- zinc-blende GaAs in F-43m, As on Ga's site next to a vacancy of Ga, charge 0, spin 1/2, about C1 symmetry, nucleus: As with 3 Ga at 2.42 to 2.45 Å, 3.66 Å from the atom with the most spin: r²SCAN on HSE06 geometries (remark: probably depends on the cell's size; the isotropic part lacks core polarization; in a test radical the isotropic part was over 25% off the all-electron value) isotropic ⁷⁵As hyperfine coupling a 69.9 MHz, axial ⁷⁵As hyperfine coupling b (A∥ = a + 2b) 12.2 MHz